First-principles data

## La₂Rh₃Sn₅ (#72), (010) facet
r²SCAN+rVV10 results
work function: 3.93 eV